DFT results

At the DFT (r2SCAN) level, orthorhombic Al2 Mo1 Si4 W2 (space group C222) shows a crystal density of 8.36 g/cm³, an energy above the convex hull of competing phases of 6 meV per atom, an atomisation energy per atom of 5.60 eV atom⁻¹ and a DOS at the Fermi level of 0.37 per eV per atom.
In the lab, RhAsSe (pyrite type, Pa-3) shows a density of 8.16 g/cm³ (298 K, X-ray density). At the r2SCAN+rVV10 level, RhAsSe (space group P213) shows a crystal density of 8.10 g/cm³, an energy above the convex hull of competing phases of 10 meV per atom and an atomisation energy per atom of 4.54 eV atom⁻¹.
At the r2SCAN+U level, perovskite GdTiO₃ shows a crystal density of 7.09 g/cm³ and an energy above the convex hull of competing phases of -60 meV per atom.
According to DFT (r2SCAN), triclinic Ge1 H2 K2 (space group P1̄) has a crystal density of 1.70 g/cm³, an energy above the convex hull of competing phases of 126 meV per atom, an atomisation energy per atom of 2.18 eV atom⁻¹ and a DOS at the Fermi level of 0.18 per eV per atom.
At the DFT (r2SCAN) level, cubic Co12 Pt17 (space group I4̄3m) shows a crystal density of 16.78 g/cm³, an energy above the convex hull of competing phases of 69 meV per atom, an atomisation energy per atom of 5.36 eV atom⁻¹ and a DOS at the Fermi level of 0.71 per eV per atom.
According to r2SCAN+rVV10, hexagonal In3 Mo1 S2 (space group P6̄m2) has a crystal density of 6.30 g/cm³, an energy above the convex hull of competing phases of 45 meV per atom, an atomisation energy per atom of 3.80 eV atom⁻¹ and a DOS at the Fermi level of 0.31 per eV per atom.
At the r2SCAN+rVV10 level, cubic Cd1 Te2 (space group Pa3̄) shows a crystal density of 6.62 g/cm³, an energy above the convex hull of competing phases of 39 meV per atom and an atomisation energy per atom of 2.42 eV atom⁻¹.
At the DFT (PBEsol) level, KCu4Te2S (space group P4/mmm) shows a crystal density of 5.92 g/cm³, an energy above the convex hull of competing phases of 80 meV per atom and a DOS at the Fermi level of 0.35 per eV per atom.
According to DFT (PBEsol), delafossite CuRhO₂ (space group R3̄m) has a crystal density of 7.15 g/cm³ and an energy above the convex hull of competing phases of 20 meV per atom.
According to DFT (LDA), Ba3P (space group C2/m) has a crystal density of 3.85 g/cm³, an energy above the convex hull of competing phases of 78 meV per atom and a DOS at the Fermi level of 1.19 per eV per atom.
At the DFT (r2SCAN) level, rhombohedral Ge4 Mo3 N9 (space group R3m) shows a crystal density of 6.44 g/cm³, an energy above the convex hull of competing phases of 48 meV per atom, an atomisation energy per atom of 5.05 eV atom⁻¹ and a DOS at the Fermi level of 0.08 per eV per atom.
According to DFT (r2SCAN), SrCdO2 (space group R-3m) has a crystal density of 4.80 g/cm³, an energy above the convex hull of competing phases of 174 meV per atom and an atomisation energy per atom of 4.09 eV atom⁻¹.
Measurements on Ni2P2O7 (β, C2/m) find a density of 4.1698 g/cm³ (single crystal, 853 K, X-ray density, high-temperature Weissenberg X-ray). At the r2SCAN+U level, orthorhombic nickel pyrophosphate (Ni₂P₂O₇) (space group Fdd2) shows a crystal density of 4.11 g/cm³ and an energy above the convex hull of competing phases of 26 meV per atom.
According to DFT (r2SCAN), hexagonal Al3 C6 Hf2 Zr2 (space group P6₃/mmc) has a crystal density of 7.29 g/cm³, an energy above the convex hull of competing phases of 0 meV per atom, an atomisation energy per atom of 6.97 eV atom⁻¹ and a DOS at the Fermi level of 0.07 per eV per atom.
At the DFT (r2SCAN) level, ZnSi2PN5 (space group P21) shows a crystal density of 3.87 g/cm³, an energy above the convex hull of competing phases of 137 meV per atom and an atomisation energy per atom of 5.04 eV atom⁻¹.
According to DFT (r2SCAN), orthorhombic Co3 Fe3 Ga2 (space group Pmmm) has a crystal density of 8.55 g/cm³, an energy above the convex hull of competing phases of 61 meV per atom, an atomisation energy per atom of 4.39 eV atom⁻¹ and a DOS at the Fermi level of 0.36 per eV per atom.